Calculated properties

Ni3Pt2Rh3 [Pmmm, no. 47] by r²SCAN => states at the Fermi level per eV per atom of its element (Ni 3d) 1.02, states at the Fermi level per eV per atom of its element (Rh 4d) 1.11, states at the Fermi level per eV per atom of its element (Pt 5d) 0.69